Computed values

[HSE06] Mg1 Ni1 O2 (space group I41/amd), +2% biaxial strain in (001), no Poisson relaxation (remark: not the ground state): lowest q = 0 optical phonon frequency ν_opt (minus sign if imaginary) = 192.8 1/cm